{"compound": "4H-SiC", "system": "C_Si-Mg_Si complex, 4H structure, charge state -2, defect point group C1", "method": "RPBE at r2SCAN's lattice", "average C–C bond length over 2 bonds to the defect C [Å]": 1.617}
{"compound": "cubic diamond (C)", "system": "Sn_C-C_i complex, defect charge -2, Cs point symmetry", "method": "HSE06 at r2SCAN's lattice", "remark": "the defect has a further local mode, which wasn't calculated", "average C–C bond length over 2 bonds to the defect C [Å]": 1.348}